compound	symmetry	system	functional	WF [eV]
MgTaN2	R-3m	(10-14) surface	r2SCAN	2.50
(110) LaIr2B2 surface	Fddd	-	r2SCAN	3.80
(203) Mg6GeSb surface	P4/nmm	-	r2SCAN+rVV10	3.22
(111) MgNbB4 surface	Pmmm	-	r2SCAN	4.24
(110) Sc2HfAu6 surface	I4/mmm	-	PBEsol	4.43
(001) HfCu surface	P4/nmm	-	r2SCAN+D4	4.45
(201) Mo2MnB2 surface	P4/mbm	-	r2SCAN	4.62
(110) Ru2NbGe surface	Fm-3m	-	PBEsol	4.42
(001) Pb5Te4I surface	I4/m	-	r2SCAN	3.36
(211) Ta5AlSb2 surface	I4/mcm	-	r2SCAN+rVV10	4.02
(001) RbZn2Sb2 surface	I4/mmm	-	r2SCAN	1.49
Ta9Ir8AuGa2Ge7	P3m1	(11-20) surface	r2SCAN	4.45
(211) WTc surface	P4_2/mmc	-	r2SCAN	4.53
(10-14) CaLa2Si2S2 surface	R-3m	-	r2SCAN	3.26
(0001) GeSe2 surface	R-3m	-	r2SCAN+rVV10	5.84
(111) Ru3Ge4Sb3 surface	Im-3m	-	r2SCAN	4.52
Zr5Si4	P41212	(101) surface	r2SCAN	4.37
NiP2	Pnnm	(101) surface, no spin	r2SCAN	5.28
(10-10) LiPtGa surface	P6_3/mmc	-	r2SCAN	2.67
(131) TaW2B surface	Cmcm	-	r2SCAN	4.48
(10-10) CoAl6Si2 surface	P-62m	spin polarization neglected	r2SCAN	4.06
(110) LaNiSi surface	I4_1md	spin polarization neglected	r2SCAN	3.32
(11-20) ZrTi2 surface	P6/mmm	-	r2SCAN	4.14
(101) PaSn4 surface	I4/m	-	PBEsol	4.18
(110) MgPtH surface	P4/mmm	-	r2SCAN	4.10
(101) Mo3B4 surface	Immm	-	PBEsol	4.81
(102) CeMgSbN surface	P4/nmm	-	r2SCAN	3.61
(0001) MgAlB4 surface	P6/mmm	-	r2SCAN	4.03
(100) CoRu2B surface	Pnma	-	r2SCAN	4.75
(010) Pd3Si2 surface	P2_1/m	-	r2SCAN	4.83
Ta5W4B2	Cmmm	(101) surface	r2SCAN	4.78
(110) FeHfTe surface	F-43m	spin polarization neglected	r2SCAN	3.58